DFT results

r2SCAN+rVV10 predicts that Hg₂Cd₂ZnTe₅ [C2, #5] has an incompressibility of 45 GPa.